First-principles data

[WC] tetragonal WSi2 (I4/mmm), (100) surface, 4.8 Å film: DOS near EF (about ±0.2 eV) = 0.864 states/eV per atom